Q: What does PBEsol+D3(BJ) give for a sheet of LaLuGeI2 (two layers, turned 180°, I over Ge) (remark: doubtful)?
A: The electron affinity χ is 4.37 eV.

Task: estimate the PBE+D2 result for a sheet of NbS2 (two layers, parallel, S over a deeper S).
Answer: near-Fermi-level density of states (DOS, window half-width ≈ 0.2 eV) 0.576 states/eV per atom

Task: estimate the LDA result for an isolated sheet of IrO<sub>2</sub> (iridium dioxide) (two monolayers stacked with a 180° twist, oxygen above oxygen).
Answer: theoretical energy band gap 0.00 eV

Task: estimate the PBE+D3(BJ) result for WVSeSTe2 (P3m1) (2 + 2 superlattice).
Answer: atomic volume 20.9 Å³/atom

Q: What does TASK give for Ge<sub>2</sub>SSe<sub>3</sub>Sn<sub>2</sub> (Pm) (4/4 superlattice) (remark: doubtful: the k-points may have missed a band edge, or a crossing of bands)?
A: The theoretical energy band gap is 1.04 eV.

Q: What does HSE03 give for Ge<sub>2</sub>O<sub>8</sub>SiSn (P1) (1/1 superlattice)?
A: The theoretical energy band gap is 4.55 eV.

Q: What does HSE06@PBE give for CsLuS<sub>2</sub> (R-3m)?
A: The theoretical energy band gap is 3.07 eV.

Q: What does PBEsol give for Cr<sub>2</sub>N<sub>6</sub>NbTi<sub>2</sub>V (P3m1) (1/1 superlattice)?
A: The net spin moment is 0.35 μB/atom.